Calculated properties

Q: What does r2SCAN on r2SCAN+rVV10 geometries give for a surface Si atom (bonded to 4 Ni and Si, and to Ta of the adsorbate; 0.1 Å above the adsorbate-free surface's top heavy atom) beside reacted TaF5 (split into F4Ta (on Si) and F (on Si)) on bare NiSi (010) substrate (Pnma axes, b < a, c) (areal coverage of 0.89 per square nanometer) (remark: the thin slab distorts; the surface is metastable, as it has a lower form; other products may be lower)?
A: The Q_Bader of Si (ground state) is 0.12 e and the final-state Bader charge of Si, including the core-hole charge is -0.70 e.

Q: What does PBEsol on r2SCAN+rVV10 geometries give for wurtzite AlN(0001) sandwiched between short-circuited Ru(0001) electrodes (8 cation planes thick, hcp Ru strained to fit the film, abrupt single-domain model, with 1/3 N removed for each outermost cation at its top interface, at the top electrode) (remark: the same calculation in r2SCAN+rVV10 missed its lab check; a band edge may be pinned at the Fermi level; includes any change in the interface's bonding)?
A: The n-type Schottky barrier for P away from the electrode relative to P toward it is 1.74 eV.

Q: What does LAK with a full core hole on r2SCAN geometries give for an O atom (neighbours Ga at 1.90 Å (which has 5 O), Zn at 2.05 Å (4 O), Zn at 2.06 Å (4 O), In at 2.16 Å (7 O)) in amorphous In-Ga-Zn-O (In:Ga:Zn = 4:1:1) (defect-free quenched configuration #6, spectral broadening 1 eV, measured ZnO peak used as the energy calibration standard) (remark: such values missed their lab check; a learned potential made the glass)?
A: The O K-edge absorption onset at a cross section of 0.25 Mb is 532.01 eV, the intensity-weighted mean energy of the O K-edge absorption (528–548 eV) is 538.63 eV, the position of the 1st of 5 absorption peaks at the O K edge is 533.5 eV, the O K-edge XAS peak position (peak 2 of 5) is 536.0 eV, the position of the 3rd of 5 oxygen K-edge X-ray absorption peaks is 539.3 eV and the O K-edge NEXAFS peak position (4th of 5) is 541.7 eV.

Task: estimate the PBEsol result for a free-standing (111) nanofilm (thickness 1 nm) of Ni (space group Fm-3m) (5-atomic-layer-thick film) (remark: this method missed its lab check on elements' work functions).
Answer: work function 5.21 eV

Task: estimate the PBEsol at r2SCAN's lattice result for an In_Ga-Li_Ga pair in GaN (Cs-symmetric defect, net charge -2).
Answer: average distance between the defect Li atom and 4 neighboring N atoms 2.017 Å

Task: estimate the ωB97M-V//ωB97X-D3(BJ) result for the gas-phase addition Mo((CH3)3CN)2(N(CH3)2)2 + HCl → Mo((CH3)3CNH)((CH3)3CN)(N(CH3)2)2Cl (remark: not checked against measurements).
Answer: activation enthalpy at 298 K relative to the separated reactants on the singlet surface -31.8 kJ mol⁻¹

Q: What does binary-encounter-Bethe (BEB) theory on Hartree-Fock orbitals with an ωB97M-V threshold give for gaseous LaEt2(NH2) (name: amidodiethyllanthanum) (remark: not checked against measurements)?
A: The Maxwellian EII rate coefficient at kT_e = 2 eV is 1.2e-15 m³/s, the Maxwellian EII rate coefficient at kT_e = 3 eV is 7.1e-15 m³/s, the Maxwellian EII rate coefficient at kT_e = 5 eV is 3.6e-14 m³/s and the Maxwellian EII rate coefficient at kT_e = 10 eV is 1.6e-13 m³/s.

Q: What does optB86b-vdW on r2SCAN geometries give for Ga in solid solution in V2N (space group P-31m) (Δμ_i ≤ 0 and vacancy E_f ≥ 0 as the only bounds on the rich limits, no limits from other compounds) (remark: not checked against measurements)?
A: The V-rich equilibrium activation enthalpy of interstitial diffusion, with its most stable site as the zero of energy is 3.77 eV and the N-rich equilibrium activation enthalpy of interstitial diffusion, with its most stable site as the zero of energy is 5.41 eV.

Q: What does HSE06 give for Co on Ge's site in diamond-cubic Ge (space group Fd-3m) (at the measured lattice, charge 0, spin 1/2, about C3v symmetry, nucleus: Ge with 4 Ge at 2.44 to 2.45 Å, 6.17 Å from the atom with the most spin, mean of 3 alike) (remark: may be spin-contaminated; the isotropic part lacks core polarization)?
A: The smallest-magnitude principal value of the ⁷³Ge hyperfine tensor is -8.93 MHz, the ⁷³Ge principal hyperfine coupling constant of intermediate magnitude is -9.20 MHz and the largest-magnitude principal value of the ⁷³Ge hyperfine tensor is -10.4 MHz.

Q: What does transition-state theory with Eckart tunneling on PW6B95-D3(BJ)//ωB97X-D3(BJ) give for the gas-phase protolysis Mo(N(CH3)2)4 + (CH3)3CNH2 → Mo((CH3)3CNH)(N(CH3)2)3 + HN(CH3)2 (remark: the same calculation in ωB97M-V missed its lab check on rates; part of the path wasn't followed, so the barrier may be higher)?
A: The common logarithm of the high-pressure limiting rate coefficient in cm³ molecule⁻¹ s⁻¹ at 100 °C is -26.9, the common logarithm of the high-pressure limiting rate coefficient in cm³ molecule⁻¹ s⁻¹ at 200 °C is -24.6, the common logarithm of the high-pressure limiting rate coefficient in cm³ molecule⁻¹ s⁻¹ at 300 °C is -23.0 and the common logarithm of the high-pressure limiting rate coefficient in cm³ molecule⁻¹ s⁻¹ at 400 °C is -21.8.

Task: estimate the r2SCAN+rVV10 result for Pmn21-HfO2 (polar orthorhombic) as a freestanding (011) slab 5 cation layers thick (indexing cell 3.4 Å × 5.1 Å × 3.8 Å, O-to-NH substitution density of 2 per 43 Å² per side) (remark: not checked against measurements; it may have no barrier to the lower form; only metastable).
Answer: layer-averaged cation Bader charge (cation layer 1, numbered from the positive face of the polarisation) 2.58 e, layer-averaged cation Bader charge (cation layer 2, numbered from the positive face of the polarisation) 2.66 e, layer-averaged cation Bader charge (cation layer 3, numbered from the positive face of the polarisation) 2.66 e, layer-averaged cation Bader charge (cation layer 4, numbered from the positive face of the polarisation) 2.66 e and layer-averaged cation Bader charge (cation layer 5, numbered from the positive face of the polarisation) 2.56 e

Q: What does ωB97X-D3(BJ) give for gaseous Ti(NHtBu)(OMe)3 (name: (tert-butylamido)trimethoxotitanium)?
A: The Ti partial atomic charge (Hirshfeld) is 0.61 e, the Hirshfeld charge of the NHtBu ligand is -0.08 e, the lowest Hirshfeld charge on a single methoxo ligand is -0.19 e and the most positive Hirshfeld fragment charge of a methoxo (OCH₃) ligand is -0.16 e.

Q: What does LDA on rescaled PBEsol geometries give for a kink in the B step (close-packed, with a triangular microfacet) on the (111) surface of Ir (space group Fm-3m) (unreconstructed, from the vicinal (13 15 7) surface with kinks 9.5 Å apart and terraces 7.8 Å wide) (remark: the same calculation in r2SCAN+rVV10 missed its lab check; not converged with the slab's thickness or the k-mesh)?
A: The mean thermal kink spacing x_0 (independent-kink estimate, 200 °C) is 1100 nm.

Q: What does r2SCAN give for Si3Ge (P-4m2) with Te on 1.56% of the Ge sites (1.9×10²⁰ cm⁻³) (ordered alloy, periodic array of neutral dopants, at the undoped r2SCAN lattice, no spin-orbit coupling) (remark: not checked against measurements; its carriers are neither clearly free nor bound; the conduction band edge is ill-defined)?
A: The conduction band edge shift ΔE_c on doping (lowest split level) is -0.136 eV, the spectral weight of the lowest sublevel of the split CBM is 82 %, the shift with doping of the next-to-lowest level of the split conduction band minimum (CBM) is 0.235 eV and the spectral weight of the second-lowest sublevel of the split CBM is 11 %.

Q: What does optB88-vdW//rev-vdW-DF2 give for N2H4* dissociation to NH2NH* + H* on F/Rh(111) with 11.9 F atoms/nm² (supercell area of 1.01 nm²) (remark: the same calculation in rev-vdW-DF2 missed its lab check on clean surfaces' barriers; a lower path, on which other bonds change too, may exist; any barrier to entering the layer is left out)?
A: The apparent activation barrier, referenced to the gas-phase reactant is -0.76 eV.

Task: estimate the PBEsol on HSE06 geometries result for a Ca_Zr-Ta_Zr pair in monoclinic ZrO2 (charge -2, spin 1/2, about C1 symmetry, nucleus: Zr with 7 O at 1.98 to 2.34 Å, 3.9 Å from the atom with the most spin).
Answer: N↑ − N↓ in the atom's Voronoi cell 0.052 electrons

Q: What does PBE0-D3(BJ)//ωB97X-D3(BJ) give for the gas-phase dissociation Ge(hmds)(OH) → Ge(OH) + hmds (hmds: bis(trimethylsilyl)amido) (remark: not checked against measurements)?
A: The bond dissociation energy at 0 K is 3.81 eV.

Task: estimate the PBEsol result for a-Ni3Al (melt-quench structure, spins initialised parallel) (remark: a learned potential made the glass).
Answer: density of states at the Fermi level 0.84 states/(eV atom) and energy above the Pm-3m crystal 0.180 eV/atom

Q: What does r2SCAN+rVV10 give for Ni4 cluster adsorbed on monolayer MoTe2 (lowest in energy among the heaped or upright isomers) (remark: an atom lies within the surface)?
A: The smallest Ni-Ni separation within the cluster is 2.26 Å, the minimum distance to surface Te atoms is 2.34 Å, the Σq_Bader over the cluster atoms is -0.65 e, the net Hirshfeld spin moment of the cluster is 0.0 μ_B and the adhesion energy relative to the free cluster frozen in its supported geometry (positive = bound) is 8.25 eV.

Q: What does HSE06 give for interstitial H near the interfaces of the Hf0.5Zr0.5O2/SiO2 stack on Si(001) (0.7 Å into the amorphous SiO2 from interface 2, the first interface of SiO2 with Hf0.5Zr0.5O2, bonded to 1 O at charge +1, bonded to 1 Hf + 1 Zr at charge -1, Fermi level at the VBM of Si, against H2 molecules) (remark: one site in one model; the H stays a proton, with its electrons on the stack's own atoms; not checked against measurements)?
A: The ΔE_f, charge state 0 is 1.32 eV.

Task: estimate the PBEsol at r2SCAN's lattice result for a B_C-H_i pair in 3C-SiC (3C polytype, charge 0, C2v symmetry, local vibrational mode: the 2nd highest of 3, a bend or wag of H across its bond to B).
Answer: vibrational frequency in the harmonic approximation 1592 cm^-1

Task: estimate the HSE06 result for a P_Si-P_Si pair in sinoite (Si2N2O) (charge +1, spin 1/2, about C1 symmetry, nucleus: P with 1 O at 1.50 Å and 3 N at 1.66 Å, part of the defect, 3.44 Å from the atom with the most spin) (remark: this charge is never the stable one).
Answer: N↑ − N↓ in the atom's Voronoi cell 0.013 electrons, spin-up minus spin-down s occupation in the atom's PAW sphere 0.002 electrons, site-projected net spin of p character (PAW sphere) 0.008 electrons and d-orbital spin population in the atom's PAW sphere 0.007 electrons

Task: estimate the LAK on r2SCAN geometries result for an O atom (bonded to 3 Zn; 3.06 Å from the defect) at an O vacancy holding one H (charge -1; as H on metal; the missing O was bonded to 1 Ga and 3 Zn; nearest metals Zn at 1.3 Å, Ga at 1.7 Å, Zn at 2.0 Å, Zn at 2.1 Å and Zn at 3.2 Å) in a-Ga-Zn-O (cation ratio Ga:Zn = 1:2) (remark: such values missed their lab check; a learned potential made the glass; it may ionize in a larger cell; metals trap two of the electrons, and in HSE06 such forms are almost never as stable as charge +1).
Answer: ¹⁷O NMR quadrupolar coupling parameter C_Q 3.15 MHz

Task: estimate the r2SCAN+rVV10 result for vacancy-compensated La-doped HfO2 in the antipolar Pbca structure, 6.25% La on cation sites, 1.56% V_O on O sites (+1% biaxial strain relative to the polar phase's (001) plane, lowest-energy orientation for this phase, one Hf30La2O63 SQS cell).
Answer: mean net Bader charge of La 2.14 e, mean net Bader charge of Hf 2.73 e and mean net Bader charge of O -1.37 e

Q: What does transition-state theory on HSE06-D3(BJ)//r2SCAN+rVV10 give for the reaction O-SnMe3* + H2O → O-SnMe2(OH)* + CH4 (co-reactant's ligand exchange; following O-H* + SnMe4 → O-SnMe3* + CH4; the grafted Sn is bonded to one O of the surface) on hydroxylated (111) surface of bixbyite-type In2O3, bearing 3.4 bridging OH groups per square nanometre (1.78 nm² supercell) (remark: r2SCAN+rVV10 missed its lab check on barriers; a higher saddle may lie on the way; the barrier may be largely the molecule's release from another site)?
A: The log10 of the rate in s⁻¹ per unoccupied site for gas-phase reactant at 1 Torr crossing the barrier at 200 °C is -6.3, the log10 of the rate in s⁻¹ per unoccupied site for gas-phase reactant at 1 Torr crossing the barrier at 300 °C is -5.1, the log10 of the rate in s⁻¹ per unoccupied site for gas-phase reactant at 1 Torr crossing the barrier at 400 °C is -4.2, the log10 k (s⁻¹) for barrier crossing from the adsorbed state, 100 °C is -9.7, the log10 k (s⁻¹) for barrier crossing from the adsorbed state, 200 °C is -5.1 and the log10 k (s⁻¹) for barrier crossing from the adsorbed state, 300 °C is -2.1.

Task: estimate the B3LYP-D4/C-PCM with 12 explicit outer waters result for the aqueous C4H5O5⁻ ion (singlet, protonated at alcohol O and carboxyl O; ligand, in any protonation state: L-malate).
Answer: ⟨n_HB⟩ donated to outer-shell waters 1.3 and average number of hydrogen bonds accepted from outer-sphere water molecules 6.7

Task: estimate the harmonic transition-state theory on r2SCAN+rVV10//rev-vdW-DF2 result for the reaction Ru(cymene)(chd)* → Ru(chd)* + cymene* on Ru(10-15) (chd: 1,3-cyclohexadiene, cymene: p-cymene) (remark: the same calculation in rev-vdW-DF2 missed its lab check on barriers; the barrier may be too low, as DFT didn't follow the whole path).
Answer: log₁₀(k_−1/s⁻¹), reverse step, per site with θ = 1 for each reacting adsorbate, T = 300 °C 0.9

Q: What does rev-vdW-DF2 give for Mo(N(CH3)2)4 adsorbed on Si-terminated tetragonal MoSi2(112) precovered with 3.6 N(CH3)2 per nm² (supercell area of 1.65 nm²) (remark: this method missed its lab check on clean surfaces; an adsorbed state may be short-lived; it binds differently on the clean surface)?
A: The ΔE_ads relative to the clean surface (positive = weaker adsorption) is 2.42 eV.

Task: estimate the PBEsol result for a superlattice of alternating (001) layers of perovskite CaTiO3 and CaHfO3 (1/1 cation-plane period, relaxed to zero stress, P21 symmetry, pseudocubic axes a ≤ b, monodomain at 0 K with the strain fixed) (remark: the same calculation in r2SCAN+rVV10 missed its lab check; the cell is polar, so this may be a frozen ferroelectric's response; r2SCAN+rVV10 overestimates undoped CaTiO3's permittivity).
Answer: directionally averaged static relative permittivity ε_r 44.5, out-of-plane static relative permittivity 42.2, static dielectric constant ε_0 in the a direction 53.0, static dielectric constant along b 38.4 and zero-frequency relative permittivity for E ∥ c 42.2

Q: What does HSE06-D3(BJ)//r2SCAN+rVV10 give for the reaction O-H* + O-ZnEt* → (O)2Zn* + C2H6 (later ligand exchange; following O-H* + ZnEt2 → O-ZnEt* + C2H6; the grafted Zn is bonded to two O of the surface) on amorphous InGaZnO4 with 6.9 OH groups per square nanometer (1.16 nm² supercell) (remark: not checked against measurements; one patch of a glass that a learned potential made)?
A: The ΔE_rxn (separated products, best site found) is 0.64 eV.

Task: estimate the HSE06 result for the point defect Ag_Al in AlN (charge +1, spin 3/2, about C3v symmetry, nucleus: Al with 4 N at 1.87 to 1.89 Å, 3.17 Å from the atom with the most spin, mean of 6 alike) (remark: the isotropic part lacks core polarization).
Answer: smallest-magnitude principal component of A(²⁷Al) -4.76 MHz, aluminum-27 A-tensor principal value ranked second by magnitude -5.95 MHz and aluminum-27 A-tensor principal value with the largest magnitude -6.11 MHz

Task: estimate the RPBE on r2SCAN+rVV10 geometries result for In on free-standing 1L h-BN with a V_B under +2% biaxial strain (tensile) (remark: the same calculation in r2SCAN+rVV10 missed its lab check).
Answer: energy change from an adatom on the pristine sheet to the most stable site -5.05 eV and energy difference between the penetration transition state and an adatom on the pristine sheet, positive if the transition state is higher -4.12 eV